{"compound": "monoclinic ZrO2", "space_group": "#14", "system": "platinum on the zirconium site, charge -1, spin 1/2, about C1 symmetry, nucleus: O with 1 Pt at 1.98 Å and 2 Zr at 2.02 to 2.15 Å, 1.98 Å from the atom with the most spin", "method": "r2SCAN on HSE06 geometries", "remark": "this charge is never the stable one", "¹⁷O quadrupole coupling constant [MHz]": -5.62, "spin-up minus spin-down electron count in the atom's Voronoi cell [electrons]": 0.011}